At the r²SCAN+rVV10 level, an S vacancy near the interface of amorphous HfO2 on monolayer WS2 (1.5 Å into the monolayer WS2 from interface 1) (remark: one site in one model; the same calculation in HSE06 missed its lab check) shows a transition level above valence band of monolayer WS2 (0/-1) of 1.34 eV.